amorphous InGaZnO4, O atom (bonded to 1 Ga and 2 Zn; to 1 Ga and 3 Zn without the defect; 3.01 Å from the defect) at interstitial H (charge +1; as a hydroxyl; nearest metals Ga at 2.3 Å, Zn at 2.4 Å, Zn at 2.6 Å, In at 2.8 Å and In at 2.8 Å); LAK on r2SCAN geometries (remark: such values missed their lab check; a learned potential made the glass; includes a lasting rearrangement of the glass); quadrupole coupling C_Q of ¹⁷O 5.04 MHz